Simulation summary

HSE06 on r²SCAN geometries run on amorphous phase of In-Ga-Zn-O with 1:3:2 cation stoichiometry, In atom (neighbours O at 2.05, 2.06, 2.15, 2.20 and 2.33 Å; nearest metal Ga at 3.17 Å; 5.07 Å from the defect) at an O vacancy (charge +1; the missing O was bonded to 2 Ga and 1 Zn; nearest metals Ga at 1.8 Å, Ga at 1.9 Å, Zn at 2.7 Å, Ga at 3.5 Å and Zn at 3.6 Å) (remark: not checked against measurements; a learned potential made the glass; this method's Ga and In couplings were 30 to 70% too small in two measured radicals; the isotropic part lacks core polarization; this form is never the stable one in HSE06) finished: isotropic ¹¹⁵In HFCC = 67.3 MHz, principal ¹¹⁵In hyperfine coupling constant of least magnitude = 62.9 MHz, ¹¹⁵In hyperfine coupling tensor principal component (intermediate in magnitude) = 63.2 MHz, strongest principal hyperfine coupling to the indium-115 nucleus = 75.6 MHz
scalar-relativistic MP2 run on isolated system of one neutral oxygen atom and one neutral zirconium atom, lowest potential curve found, separated-atom asymptote set to zero (remark: not checked against measurements) finished: energy relative to the separated atoms at R = 1.4 Å = -4.721 eV, energy relative to the separated atoms at R = 1.5 Å = -7.057 eV
LC-ωPBE-D3(BJ)/SMD//B3LYP-D4 run on aqueous Si-O scission with NH3 as the etching species (Si(OSiH3)2(OH)-OSiH3 cluster for SiO2), microsolvated by 3 extra waters, 1 mol/L etchant, associative route (remark: this method missed its lab check) finished: Gibbs energy change ΔG for forming the prereaction complex from the separated reactants at 25 °C = 8.2 kJ mol⁻¹, ΔG‡(TS1) vs. separated reactants (Si–N formation, 25 °C) = 61.8 kJ mol⁻¹, ΔG(INT1, adduct) at 25 °C relative to separated reactants = 44.5 kJ mol⁻¹, Gibbs energy at 25 °C of the second transition state, where the silicon–oxygen bond forms, referenced to infinitely separated reactants = 84.2 kJ mol⁻¹, relative free energy at 25 °C of the adduct formed as the second intermediate, with the sum of the isolated reactants set to zero = 76.8 kJ mol⁻¹, Gibbs free energy of TS3 (2 H transfers) relative to the separated reactants at 25 °C = 108.8 kJ mol⁻¹
PBEsol on HSE06 geometries run on low quartz (silica), Ga_Si-B_Si pair, charge -1, spin 1/2, about C1 symmetry, nucleus: Ga with 4 O at 1.78 to 1.91 Å, part of the defect, 1.91 Å from the atom with the most spin finished: ⁶⁹Ga quadrupolar coupling constant CQ = 24.8 MHz, spin-up minus spin-down electron count in the atom's Voronoi cell = -0.003 electrons